Calculated properties

formula	space group	system	theory	remark	result
LaIrSbO	P4/nmm	(100) surface, 10.5 Å film	HSE06	-	theoretical band gap 0.00 eV
CdMg4ZnZr4	Cmmm, No. 65	-	LDA	doubtful: it includes the strain energy of another functional's geometry	E_f -0.06 eV atom⁻¹
(110)-oriented SbSc2Te surface	P4/mmm, No. 123	14.5 Å thick film	HSE06	doubtful: it includes the strain energy of another functional's geometry	surface energy 0.45 J/m2
As2GaIn3P2	P-4m2, No. 115	neutral As vacancy (V_As) (site 3 of 3), simulation box of 32 atoms	PBEsol	-	theoretical energy separation between the highest filled and lowest empty states 0.000 eV
(100)-oriented AlInZr2 surface	I-4m2, No. 119	8.3 Å thick film	HSE06	-	work function 3.76 eV
(100)-oriented Cs2MnO4Rb surface	Imm2, No. 44	15.7 Å thick film	HISS	-	theoretical band gap 3.72 eV
(0001)-oriented Mg2PtSn surface	P63/mmc, No. 194	12.6 Å thick film	LDA	-	work function 2.94 eV
TiNi3	I4/mmm	(100) surface, 5.3 Å film	TM	-	density of electronic states g(E) within roughly 0.2 eV on either side of the Fermi level 1.066 states/eV per atom
ScRhCoIn	F-43m	-	SevenNet-0 (machine-learned potential)	-	longitudinal wave velocity of the polycrystalline aggregate 4.405 km/s; aggregate shear-wave velocity V_S 1.703 km/s; elastic Debye temperature θ_D 227.9 K
Al4As3GaP2	R3m, No. 160	neutral As-on-Ga antisite defect (As_Ga), simulation box of 70 atoms	r2SCAN	-	mean radial displacement of the defect's first coordination shell (positive outward) 0.143 angstrom; max. displacement of host atoms 0.202 angstrom
FeMnNi14	P4/mmm, No. 123	neutral Ni vacancy (V_Ni) (site 3 of 5), pure-element reservoirs, 32-atom supercell	PBEsol	-	ΔE_f 1.87 eV
(100)-oriented Cu7Ni3 surface	C2/m, No. 12	12.4 Å thick film	r2SCAN+rVV10	-	theoretical band gap 0.00 eV
(11-20)-oriented BrCuINa surface	P3m1, No. 156	8.7 Å thick film	HISS	-	EA 2.24 eV
AgCrP2S6	P2/c	Cd substituting for Ag, 1 in 4	PET-OMat-S (machine-learned potential)	not the ground state; doubtful: it includes the strain energy of another functional's geometry	ΔE_sub -0.84 eV
InAlPAs	I212121	neutral P vacancy, 32-atom cell	r2SCAN	-	mean radial displacement of the defect's first coordination shell (positive outward) -0.137 angstrom; max. displacement of host atoms 0.523 angstrom
BaRu2O6	Pbam	(010) surface, 10.1 Å film	r2SCAN	-	surface energy 1.17 J/m2